Computed values

Within r²SCAN, Li₂PrBO₄ in I4̄2m is found to have a shear modulus of 76 GPa and a Young's modulus of 197 GPa.